stannite Cu$_{2}$CdSiTe$_{4}$; r2SCAN with spin-orbit coupling; coefficient of the k-linear term in the conduction-band-edge spin splitting calculated with r2SCAN: 0.15 eV Å; Rashba contribution to the spin texture at the conduction band edge (r2SCAN): 0.00 %; uniaxial spin fraction at the CB edge (r2SCAN): 50 %; overall proportion of CBM spin polarization along one axis from r2SCAN: 50 %; valley splitting at the valence band maximum (r2SCAN): 0.000 meV